Calculated properties

hybrid DFT (HSE06) predicts that BaCaMnO$_{4}$ (barium calcium manganese oxide) (I4mm) (+1.5% uniaxial strain along [001]) (remark: doubtful) has a hole effective mass m$_{h}$* harmonically averaged over directions of 1.110 m_0.
DFT (r2SCAN) gives epsilon-Bi2O3 (Pccn) (-3.6% biaxial strain in the (001) plane, other dimensions held) a hole effective mass m$_{h}$* harmonically averaged over directions of 0.719 m_0, an E$_{strained}$ − E$_{unstrained}$ of 17.64 meV/atom and an average in-plane normal stress (+ tensile, − compressive) of -4.313 GPa.
DFT (r2SCAN) predicts that NaFeAlH$_{6}$ (sodium iron aluminum hydride) (P312) (+1.5% biaxial strain in the (0001) plane, other dimensions held) (remark: doubtful) has a hole effective mass m$_{h}$* harmonically averaged over directions of 6.587 m_0.
SCC-DFTB+LJ (tight binding) gives C$_{18}$H$_{16}$S$_{2}$ (P2$_{1}$/c) (at 3 GPa) (remark: doubtful) a hole effective mass m$_{h}$* harmonically averaged over directions of 3.354 m_0.
DFT (LDA) gives C$_{5}$H$_{5}$Cl$_{3}$Ti (P2$_{1}$/m) (remark: doubtful) a hole effective mass m$_{h}$* harmonically averaged over directions of 3.994 m_0.
GLLB-SC gives C$_{18}$H$_{12}$N$_{2}$S$_{2}$ (C2) (remark: doubtful) a hole effective mass m$_{h}$* harmonically averaged over directions of 2.737 m_0.
DFT-PBEsol predicts that PbBF$_{5}$ (Pmn2$_{1}$) has a hole effective mass m$_{h}$* harmonically averaged over directions of 2.477 m_0 and a median ħω of optical transitions of 8.885 eV.
DFT (r2SCAN) gives YGaCO (R$\bar{3}$m) a hole effective mass m$_{h}$* harmonically averaged over directions of 0.292 m_0, a G$_{VRH}$ of 101.3 GPa, a Young's modulus E in the Hill approximation of 250.2 GPa, a c$_{11}$ of 312.1 GPa and a c$_{12}$ of 75.75 GPa.
DFT-PBEsol gives Zn$_{2}$HfZrN$_{4}$ (zinc hafnium zirconium nitride) (P2/m) (remark: doubtful) a hole effective mass m$_{h}$* harmonically averaged over directions of 0.590 m_0.
MVS gives Cu$_{3}$NbS$_{4}$ (copper niobium sulfide) (P$\bar{4}$3m) (on the lattice of Cu3VS4) a hole effective mass m$_{h}$* harmonically averaged over directions of 0.776 m_0.
vdW-DF2 gives BaGa$_{2}$PbO$_{6}$ (barium gallium lead oxide) (R$\bar{3}$) (remark: doubtful) a hole effective mass m$_{h}$* harmonically averaged over directions of 3.923 m_0.
DFT (LDA) predicts that SiO$_{2}$ (silica) (P6$_{3}$22) (-2.4% uniaxial strain along [11-20], other dimensions held) (remark: doubtful: the cells may differ in a second way, such as a distortion that only some of them made, so their differences needn't come from the stated change) has a hole effective mass m$_{h}$* harmonically averaged over directions of 1.921 m_0.